{"formula": "Pb₂FeTaO₆", "sg": "Fm3̄m", "case": "+1% [111] uniaxial strain", "xc": "PBEsol", "remark": "not the ground state; doubtful: the cells may be in different spin or electronic states, so their differences needn't come from the stated change", "energy relative to the unstrained structure [meV per atom]": -7.252}